Computed values

When Mn5Pt2Pd3 in P2/m, monoclinic is calculated with r2SCAN, the net magnetic moment μ is 2.29 μB per atom.